DFT results

compound & symmetry & system & functional & remark & electron effective mass [mₑ] \\
\hline
Cl$_5$Mg$_4$P & P-62m & - & DFT (PBE) & - & 0.33 \\
Ga$_2$SSe & P6$_3$mc & -1.5% biaxial strain parallel to (0001) & PBEsol+D3(BJ) & doubtful & 0.48 \\
CoCuO$_4$Ti & Imma & - & vdW-DF-C09 & doubtful & 1.32 \\
Li4SrCS & P-6m2 & - & DFT (PBEsol) & doubtful: the gap is so narrow that the bands may be inverted & 0.26 \\